F adatom on the ferromagnetic Co(0001) surface, 5 F adatoms per cell (10.5 nm⁻²), the most weakly bound one in its preferred site while the rest remain adsorbed by rev-vdW-DF2 (remark: metastable, as a structure with another adatom moved lies lower) -> F vib. freq. (fixed host, min. of 3 modes) 210 cm-1, F vibrational frequency (second highest of three modes, frozen lattice) 270 cm-1, wavenumber ν̃ of the highest of three localised fluorine vibrations in a static lattice 367 cm-1
additional F atom in a-Ta50C25N25, one structural model, energetically preferred site, distances to Ta: 2.08, 2.14, 2.50, 2.65 Å by DFT-r2SCAN (remark: a learned potential made the glass) -> ω_min of the three F vibrational modes in the frozen-host approximation 203 cm-1, second-highest of the three vibrational frequencies of F in the frozen host 306 cm-1, wavenumber of the highest of three localised fluorine modes in a rigid host 482 cm-1
transition state for F diffusion into Al-terminated NiAl(100), the least strongly bound of 4.5 F/nm² adsorbed atoms (3 per cell), the others staying on the surface, on the path between its preferred site in the top 2.15 Å and its preferred site 2.15 to 4.3 Å below the surface by rev-vdW-DF2 -> ν⊥(F) (lower of two modes perpendicular to the path, fixed host) 328 cm-1, F vib. freq. (fixed host, higher of 2 modes ⊥ to path) 421 cm-1
the transition state for diffusion of F into the N-terminated ε-TaN(10-11) surface, the most weakly bound atom of an adsorbed layer of 4.8 F atoms/nm² (4 per cell), with the others left on the surface, between its most stable site on the surface and that up to 2.15 Å deep by rev-vdW-DF2 (remark: the saddle leads to a state with a displaced host atom) -> ν⊥(F) (lower of two modes perpendicular to the path, fixed host) 172 cm-1, F vib. freq. (fixed host, higher of 2 modes ⊥ to path) 421 cm-1